Simulation summary

When Be8BCl3F16 [No. 25] is calculated with HSE06 hybrid DFT, the theoretical least direct gap is 6.39 eV. We ran r²SCANh on ScAl3C3 [No. 194] and found that its theoretical least direct gap is 2.30 eV, its density is 3.33 g/cm³ and its energy above competing phases is -85 meV/atom.